Formula & Space group & Method & Result \\
\hline
Ga4Ir4Ba3 & I-43m & r2SCAN & 4p orbital population per Ga atom (occupied states) 2.4; gallium 4p band centre (filled states only, Fermi level at zero) -2.67 eV \\
SrRb2CsBr5 & Immm & r²SCAN+rVV10 & 5p orbital population per Cs atom (occupied states) 6.0; centre of gravity of the occupied Cs 5p states with respect to the top of the valence band -7.12 eV; 4p orbital population per Rb atom (occupied states) 6.0; centre of gravity of the occupied Rb 4p states with respect to the top of the valence band -9.29 eV; 4p orbital population per Br atom (occupied states) 5.8; centre of gravity of the occupied Br 4p states with respect to the top of the valence band -0.95 eV \\
Ga27As26N & P1 & r2SCAN & 4s orbital population per Ga atom (occupied states) 1.0; centre of gravity of the occupied Ga 4s states with respect to the top of the valence band -7.01 eV; 4p orbital population per Ga atom (occupied states) 1.7; centre of gravity of the occupied Ga 4p states with respect to the top of the valence band -4.18 eV; 4s orbital population per As atom (occupied states) 1.4; centre of gravity of the occupied As 4s states with respect to the top of the valence band -11.00 eV \\
Hf3NiS6 & R-3 & r2SCAN & 3d orbital population per Ni atom (occupied states) 8.8; nickel 3d band centre (filled states only, Fermi level at zero) -1.96 eV; 5d orbital population per Hf atom (occupied states) 2.8; 3p orbital population per S atom (occupied states) 4.6; sulfur 3p band centre (filled states only, Fermi level at zero) -4.41 eV \\